First-principles data

Ti2Ta3 intermetallic (R-3m)
functional: r²SCAN+rVV10, from the optical spectrum
plasma energy of the free electrons: 4.03 eV

MgPtGe (magnesium platinum germanide) (F-43m)
functional: r²SCAN, from the optical spectrum
plasma energy of the free electrons: 7.29 eV

Mg2IrAuSb2 (P-4m2)
functional: r²SCAN+rVV10, from the optical spectrum
plasma energy of the free electrons: 4.62 eV

Sc3S4 (scandium sulfide) (C2/m)
functional: r²SCAN, from the optical spectrum
plasma energy of the free electrons: 3.29 eV